First-principles data

K2Ca4USi4O16 [#2]; r²SCAN shifted to the HSE06 gap; refractive index extrapolated to infinite wavelength: 1.66; electronic dielectric constant: 2.76; real part of the complex refractive index at 589 nm: 1.68; birefringence Δn at long wavelengths: 0.056; optical birefringence at 589 nm: 0.056; νd: 50
Ti4CN3 [#13]; HSE06; computed electronic band gap: 0.00 eV
CaLaPt8B2 [P6/mmm]; r2SCAN; computed band gap with SOC: 0.00 eV
Y2RhPtIn4 [#38]; r2SCAN; lightness in the CIE L*a*b* color space: 76; a* (CIELAB colour): 3; CIELAB b*: 0.00; C*ab: 3
CrCo5P [P4/mmm]; r2SCAN; minimum cobalt–phosphorus bond distance d_min: 2.22 Å; Co–Co nearest-neighbor distance: 2.46 Å; minimum chromium–cobalt bond distance d_min: 2.46 Å
MgAl2Te3Se [P1]; GW (G₀W₀@r²SCAN); computed electronic band gap: 3.53 eV
SrV3O8 [#12]; r²SCAN+U; number of 3d electrons per vanadium atom in filled states: 2.9; DOS-weighted average of E − E_VBM over occupied V 3d states: -4.09 eV; number of 2p electrons per oxygen atom in filled states: 4.8; DOS-weighted average of E − E_VBM over occupied O 2p states: -3.25 eV
C11H9BrN2O2 [#2]; r²SCAN with spin–orbit coupling; magnitude of the valence-band spin splitting: 0.00 meV; coefficient α of the SOC-induced valence-band spin splitting: 0.00 eV Å; spin splitting of the conduction band: 0.00 meV; linear spin-splitting coefficient of the conduction band: 0.00 eV Å
Y5Zn2Te2 [#64]; r²SCAN+rVV10 (remark: metallic, and in good metals electrons carry most of the heat); B/G: 1.86; longitudinal acoustic velocity: 4.30 km s⁻¹; S-wave velocity VS: 2.41 km s⁻¹; mean sound velocity vm: 2.68 km s⁻¹; T_Debye: 268 K; minimal lattice thermal conductivity (k_min): 0.57 W/m·K
Ce3CuSiS7 [#173]; r2SCAN; B/G: 1.85; longitudinal acoustic velocity: 4.98 km s⁻¹; S-wave velocity VS: 2.79 km s⁻¹; mean sound velocity vm: 3.11 km s⁻¹; T_Debye: 330 K; minimal lattice thermal conductivity (k_min): 0.75 W/m·K
Li3HfV2S6 [C2/m]; HSE06; computed Eg (direct): 1.17 eV; computed band gap with SOC: 1.15 eV
SiAsS [P-1]; r²SCAN+rVV10; DOS-weighted average of E − E_VBM over occupied S 3p states: -3.54 eV
IrGaAl [Pnma]; r2SCAN; magnitude of e²qQ/h at the Al site: 6.25 MHz; Al NQR frequency ν_NQR (highest line): 1.84 MHz
LiYbNb2O6F [#119]; r2SCAN; magnitude of e²qQ/h at the Nb site: 27.2 MHz; Nb NQR frequency ν_NQR (highest line): 4.53 MHz; electric field gradient Vzz at F: 2.96 ×10²¹ V/m²; electric field gradient asymmetry η at the fluorine nucleus: 0.00
La6Ag5Ga [#71]; r2SCAN; ρλ along the worst axis: 21.6 ×10⁻¹⁶ Ω m²
Zr2Ti3Si4 [#14]; r2SCAN; electric field gradient Vzz at Zr: -2.39 ×10²¹ V/m²; electric field gradient asymmetry η at the zirconium nucleus: 0.60; magnitude of e²qQ/h at the Zr site: 10.2 MHz; Zr NQR frequency ν_NQR (highest line): 2.87 MHz
TiNb4Mo [#164]; r2SCAN; unscreened free-electron (Drude) plasma energy: 6.17 eV; lowest-energy plasmon: 10.81 eV; plasmonic FOM (−Re ε/Im ε) at 633 nm: 0.21; solar absorptance αs (opaque): 30 %; daylight transmittance of a 10 nm film: 21 %; hyperbolic bandwidth: 0.00 eV
K3LuSi3O9 [#31]; r²SCAN shifted to the HSE06 gap; index of refraction along a at a wavelength of 589 nm: 1.57; n (E ∥ b, λ = 589 nm): 1.59; RI at 589 nm (along c): 1.58
Sc5Ni4Ag [#123]; r2SCAN; average QTAIM charge of Sc: 1.49 e; average QTAIM charge of Ni: -1.55 e; average QTAIM charge of Ag: -1.25 e
RbMnZnH6 [P-6m2]; HSE06; computed electronic band gap: 2.12 eV
La4BCl4 [C2/m]; r²SCAN+rVV10; 400–700 nm absorption cross section per volume of a sphere in water in the small-particle limit: 26 μm²/μm³; 700–1350 nm absorption cross section per volume of a sphere in water in the small-particle limit: 14 μm²/μm³
TlAg3TiSe4 [#215]; HSE06; computed electronic band gap: 2.17 eV
Na2LiCuO2 [#136]; r2SCAN; cell volume per atom: 13.5 A^3/atom
Sr4Mn2O7 [#14]; HSE06; computed electronic band gap: 3.64 eV
Cu4AgBi [#216]; r2SCAN; E_form: 0.13 eV per atom
Zr2Ta2Rh [#139]; r2SCAN; DOS at the Fermi level (SOC included): 0.99 per eV per atom; cohesive energy per atom with spin-orbit coupling (SOC): 6.62 eV per atom
V3PtC [Pm-3m]; r2SCAN; imaginary part of the interband dielectric function at 0.5 eV: 46; imaginary part of the interband dielectric function at 0.75 eV: 47; imaginary part of the interband dielectric function at 1 eV: 41; imaginary part of the interband dielectric function at 1.25 eV: 40; imaginary part of the interband dielectric function at 1.5 eV: 34; imaginary part of the interband dielectric function at 2 eV: 25
Rb2KLuCl6 [#225]; r²SCAN+rVV10; E_above_hull: 48 meV/atom; energy of cohesion: 3.95 eV per atom; density ρ: 3.06 g/cm3
Al(SO4)F [#15]; r2SCAN; electric field gradient Vzz at Al: 0.73 ×10²¹ V/m²; electric field gradient asymmetry η at the aluminum nucleus: 0.92; magnitude of e²qQ/h at the Al site: 2.58 MHz; Al NQR frequency ν_NQR (highest line): 0.691 MHz; electric field gradient Vzz at S: 0.99 ×10²¹ V/m²; electric field gradient asymmetry η at the sulfur nucleus: 0.16
RbCaPO4 [#11]; r2SCAN; m*_DOS (electrons): 0.51 m₀; effective conduction band density of states (300 K): 9e+18 per cm³; CB1–CB2 separation: 1.31 eV; effective mass of holes: 11 m₀; m*_DOS,h: 9.4 m₀; effective density of states in the valence band at 300 K: 7.3e+20 per cm³
C16H16BeN2O3 [P-1]; r²SCAN+rVV10; m*_DOS (electrons): 3.7 m₀; effective conduction band density of states (300 K): 1.8e+20 per cm³; CB1–CB2 separation: 0.17 eV; effective mass of holes: 11 m₀; m*_DOS,h: 10 m₀; effective density of states in the valence band at 300 K: 8.5e+20 per cm³
Ce3ZnAlS7 [P63]; r2SCAN; elastic stiffness constant C11: 112 GPa; elastic stiffness constant C12: 33.8 GPa; elastic stiffness constant C13: 45.5 GPa; elastic stiffness constant C33: 59.0 GPa; elastic stiffness constant C44: 33.2 GPa